Computed values

[BEEF-vdW] ordered Sn₀.₁₂₅Ge₀.₁₂₅Si₀.₇₅ (Pmm2, orthorhombic), In_Ge center, 1 out of 4 (remark: doubtful): substitution energy = 1.07 eV